DFT results

According to LDA+SOC, MoN2F4 in P-1 (uniaxially strained by -0.8% along [100]) has a largest single-site spin moment (m_max) of 1.679 μ_B and a largest magnitude of the atomic orbital moment μ_L of 0.183 μ_B.
At the r²SCAN+rVV10 level, InGeCrF6 in P3 (remark: doubtful) shows a largest single-site spin moment (m_max) of 2.514 μ_B.
According to r²SCAN-L, La2FeZnO6 in R-3 (at a pressure of 5 GPa) has a largest single-site spin moment (m_max) of 1.686 μ_B.
According to LDA, VPb2Br6 in C2/m has a largest single-site spin moment (m_max) of 2.522 μ_B.
According to PBEsol+SOC, CuC4N2H4Cl2 in C2/m (at 6 GPa) has a largest single-site spin moment (m_max) of 0.506 μ_B and a largest magnitude of the atomic orbital moment μ_L of 0.018 μ_B.
According to HSE06, Fe2Ga2S5 in P-3m1 (uniaxially strained by +1.2% along [11-20]) (remark: not the ground state) has a largest single-site spin moment (m_max) of 3.631 μ_B.
According to PBEsol+SOC, GdTeCl in P4/nmm has a largest single-site spin moment (m_max) of 6.714 μ_B and a largest magnitude of the atomic orbital moment μ_L of 0.105 μ_B.
At the r²SCAN level, Rb2LiMoF6 in Fm-3m (with the lattice vectors of K2LiMoF6) shows a largest single-site spin moment (m_max) of 1.949 μ_B.